Simulation summary

Compound	Symmetry	Case	experiment	Functional	Surface energy γ [J/m²]
rock-salt CaO (110)	Fm3̄m	film thickness 10.2 Å	CaO (Fm-3m): mean surface energy = 1.31 J/m² (298 K, surface enthalpy)	PET-MAD-S 1.6 (machine-learned potential)	1.69